DFT results

According to hybrid DFT (HSE06), a Sn monovacancy neighboring Sn-site Ta in rutile SnO2 in P42/mnm (charge -2, spin 1/2, about C1 symmetry, nucleus: Sn with 6 O at 1.97 to 2.10 Å, 5.07 Å from the atom with the most spin) (remark: the isotropic part lacks core polarization) has a Fermi contact term of the ¹¹⁹Sn hyperfine interaction of 13.8 MHz and an anisotropic part (A∥ − a)/2 of the ¹¹⁹Sn hyperfine interaction of -0.95 MHz.